[r²SCAN] Rh (fcc) sigma-9 (114)[1-10] symmetric tilt boundary containing Mg, substituting for Rh 3.4 Å from the boundary plane, one solute atom per 1.23 nm² (remark: this method missed its lab check): segregation energy ΔE_seg from a bulk Rh substitutional site (negative if bound) = -0.11 eV